Simulation summary

Q: What does DD-PBE0 on HSE06 geometries give for a substitutional Sr impurity at the Hf site (Sr$_\text{Hf}$) in monoclinic HfO$_2$ (space group P2$_1$/c) (charge -1, spin 1/2, about C1 symmetry, nucleus: Sr with 7 O at 2.28 to 2.48 Å, part of the defect, 2.38 Å from the atom with the most spin) (remark: this charge is never the stable one; the isotropic part lacks core polarization)?
A: The isotropic ⁸⁷Sr hyperfine coupling constant is -16.8 MHz and the b(⁸⁷Sr) (hyperfine convention A∥ = a + 2b) is -5.56 MHz.